{"compound": "indium zirconium sulfide (InZr₂S₄)", "space_group": "P2/m", "system": "(001) face", "method": "r2SCAN", "E_ads(H) from r2SCAN [eV]": 1.07, "E_ads of NH₂ (r2SCAN) [eV]": 1.26, "difference in adsorption energy (H minus NH₂) at the r2SCAN level [eV]": -0.18}